First-principles data

Calculations on Cu₂In₂SiS₆ (Cc) with HSE06 yield a calculated minimum direct band gap of 1.80 eV, a density of 4.11 g/cm3 and a signed distance to the hull of all other phases (positive above) of 45 meV atom⁻¹. When Cu2In2SiS6 (monoclinic) is measured, the density is 4.2342 g/cm³ (X-ray density).
With HSE06, we obtain for vacancy-ordered double perovskite rubidium hexachlorozirconate a calculated minimum direct band gap of 4.84 eV.